formula; space group; method; remark; result
Ti6Nb2MoNi3; Cmmm; HISS; -; D(E) averaged from about 0.4 eV below to about 0.4 eV above E_F 0.687 states/eV per atom
HfTaRh6; P4/mmm; r2SCAN+SOC; -; formation energy from the elements -0.72 eV atom⁻¹
Ba2SbH; P4/nmm; GGA-PBEsol; without LO-TO splitting; maximum zone-center phonon frequency (no LO-TO splitting) 829 1/cm
Ni3Ge; P63/mmc; GGA-PBEsol; -; average volume per atom 11.0 Å3/atom